Computed values

With optB88-vdW//rev-vdW-DF2, we obtain for Si3H8* dissociation to SiH3SiHSiH3* + H* on the (10-12) face of Si-terminated TaSi2 carrying 3.9 N(CH3)2 per nm² (slab area 1.53 × 10⁻¹⁴ cm² per cell) (remark: the same calculation in rev-vdW-DF2 missed its lab check on clean surfaces' barriers; an adsorbed state may be short-lived; it may split as it lands; the saddle has no imaginary mode on a rigid slab; the layer rearranges into a higher form than its reference, and a lower one may exist; the saddle is mainly another motion than the bond's breaking) a reaction barrier measured from the adsorbed reactant of 1.18 eV.